ordered Sc0.5In0.5N [R-3m]
functional: PBEsol on HSE06 bands+SOC
remark: doubtful
electron mobility at 300 K (mean over directions): 113.9 cm²/(V s)
electron mobility at 300 K (in the basal plane): 111.5 cm²/(V s)
electron mobility at 300 K (along c): 118.7 cm²/(V s)
electron mobility at 300 K (in the strained plane, on average): 111.5 cm²/(V s)
electron mobility at 300 K (normal to the strained plane): 118.7 cm²/(V s)
hole mobility at 300 K (mean over directions): 163.9 cm²/(V s)

Mo2TiNb [F-43m], on the lattice of NbWMo2
functional: r2SCAN
electron-phonon coupling constant λ: 0.661
electrons' mean free path at 300 K: 4.337 nm